Calculated properties

CrIr<sub>2</sub>V<sub>3</sub>O<sub>12</sub> (space group Imm2) by r²SCAN+U → Debye velocity v<sub>D</sub> 3.36 km s⁻¹, fastest elastic wave speed in any crystal direction 6.33 km s⁻¹, minimum sound velocity over all directions 2.58 km s⁻¹, polycrystalline specific acoustic impedance ρv_L 33.1 MRayl, Cahill minimum thermal conductivity κ<sub>min</sub> at 300 K 1.07 W/mK
Sn5As6 (space group R-3m) by r2SCAN → density ρ 6.51 g/cc, energy relative to competing phases 55 meV/atom, cohesion energy 3.06 eV atom⁻¹, DOS(E<sub>F</sub>) 0.39 per eV per atom
Pb<sub>3</sub>Bi<sub>2</sub>Te<sub>6</sub>(103) slab (space group Fddd) by r²SCAN+rVV10 → valence band maximum below the vacuum level 4.90 eV
Mg<sub>3</sub>VO<sub>2</sub>N<sub>2</sub> (space group R-3m) by r2SCAN → density ρ 4.15 g/cc, energy relative to competing phases 19 meV/atom, cohesion energy 5.21 eV atom⁻¹, DOS(E<sub>F</sub>) 0.09 per eV per atom
Cu3Co2RhO6 (space group C2/m) by r²SCAN+U → shear elastic modulus 63 GPa, modulus of elasticity in tension 171 GPa
CaZr2N3 (space group C2/m) by r2SCAN → transparency bandwidth above the lowest plasmon energy 0.74 eV, width of the photon-energy range with indefinite permittivity 0.00 eV, C* 34, L* colour parameter 35, a* 14, b* value -31
Hg<sub>2</sub>Zn<sub>3</sub>Se<sub>5</sub> (space group P2<sub>1</sub>) by r²SCAN+rVV10 → incompressibility 61 GPa
MgNiO3 (space group R-3), temperature: 300 by Boltzmann equation in r²SCAN → directionally averaged lattice thermal conductivity κ<sub>L</sub> at 300 K from the r2SCAN phonon BTE 24.45 W/mK, lowest principal lattice thermal conductivity at 300 K from the phonon Boltzmann equation with r2SCAN force constants 18.63 W/mK, anisotropy factor κ<sub>lat</sub>(max)/κ<sub>lat</sub>(min) at T = 300 K from the BTE with the r2SCAN meta-GGA 1.47, mean phonon Γ/ω at 300 K (r2SCAN BTE) 0.72 %, fractional contribution of intermode tunnelling to κ<sub>ph</sub> at T = 300 K from the phonon Boltzmann equation in r2SCAN 1.07 %
NaBi2NbO6 (space group Pa-3), (201) surface by r²SCAN+U → specific surface energy 0.71 J/m^2
TlBa<sub>3</sub>Cu<sub>8</sub>Te<sub>2</sub>Se<sub>6</sub>(113) slab (space group P4/mmm) by r2SCAN → specific surface energy 0.24 J/m^2
Pd4Pt16As5Se11 (space group P1), (10-2) surface by r2SCAN → specific surface energy 0.79 J/m^2
SnGe<sub>2</sub>Si (space group I-42d), temperature: 300 by HSE06 → HSE06 lattice thermal conductivity κ<sub>lat</sub> in the c direction at 300 K from the phonon Boltzmann equation 27.11 W/mK, HSE06 gain in phonon thermal conductivity at 300 K on removing isotope scattering 14.4 %
RuBeP (space group Pnma) by PBEsol → net spin moment 0.00 μ_B/atom
Mg<sub>5</sub>Pt<sub>5</sub>Sb (space group P3m1) by r²SCAN+rVV10 → volume per atom 16.8 Å³ per atom
double perovskite Cs<sub>2</sub>InSbCl<sub>6</sub>(221) slab by r²SCAN+rVV10 → specific surface energy 0.20 J/m^2
Al<sub>2</sub>Ge<sub>2</sub>O<sub>7</sub> (space group C2/c) by HSE06 → BTE-calculated κ<sub>latt</sub> in the direction of easiest heat flow at 300 K (DFT-HSE06) 13.49 W/mK